DFT-r2SCAN run on TaNiPd2 [Pmmn] finished: plasma energy = 3.86 eV, square root of the mean-square Fermi velocity = 4.02 ×10⁵ m/s, ρ0λ product = 14.6 ×10⁻¹⁶ Ω m², minimum unscreened plasma frequency = 3.14 eV, Drude plasma energy (maximum over directions) = 4.18 eV, ρ × λ (best axis) = 11.6 ×10⁻¹⁶ Ω m²
DFT-r2SCAN run on YMg9Cu3 [C2/m] finished: plasma energy = 4.60 eV, square root of the mean-square Fermi velocity = 5.41 ×10⁵ m/s, ρ0λ product = 14.0 ×10⁻¹⁶ Ω m², minimum unscreened plasma frequency = 4.43 eV, Drude plasma energy (maximum over directions) = 4.73 eV, ρ × λ (best axis) = 13.3 ×10⁻¹⁶ Ω m²
DFT-r2SCAN run on tetragonal magnesium copper arsenide (MgCu2As2) [I4/mmm] finished: plasma energy = 5.48 eV, square root of the mean-square Fermi velocity = 7.39 ×10⁵ m/s, ρ0λ product = 12.7 ×10⁻¹⁶ Ω m², minimum unscreened plasma frequency = 4.66 eV, Drude plasma energy (maximum over directions) = 6.83 eV, ρ × λ (best axis) = 8.47 ×10⁻¹⁶ Ω m²
DFT-r2SCAN run on tetragonal GaCoAsO [P4/nmm] finished: plasma energy = 2.55 eV, square root of the mean-square Fermi velocity = 3.46 ×10⁵ m/s, ρ0λ product = 29.6 ×10⁻¹⁶ Ω m², minimum unscreened plasma frequency = 1.35 eV, Drude plasma energy (maximum over directions) = 2.98 eV, ρ × λ (best axis) = 22.6 ×10⁻¹⁶ Ω m²